formula & system & theory & remark & infrared intensity (per cell, field normal to the surface) [km/mol] \\
\hline
H-passivated Si(111) surface with one H bonded to each top-layer Si & band of the C-H stretch of CH2 bonded to C and N (the higher in wavenumber of 2 such; 3 modes per cell) at the reacting site after the step Si-H* + Hf(NEtMe)4 → Si-Hf(NEtMe)3* + HNEtMe, 1.2 nm² cell & r2SCAN+rVV10 & not checked against measurements; this method's intensities are noisy on Si and Ge, and weak ones by twofold or more; the product may have lower forms & 3.6 \\
α-cristobalite SiO2(101) with 4.9 single silanols per nm² & band of the antisymmetric Si-O stretch of O bonded to two Si (one mode per cell) at the reacting site after the step O-SiH3* + H2O → O-SiH2(OH)* + H2 (earlier: SiH3(NiPr2) binds at O-H and loses NiPr2 as HNiPr2), 1.6 nm² cell & r2SCAN+rVV10 & not checked against measurements; the product may have lower forms & 280 \\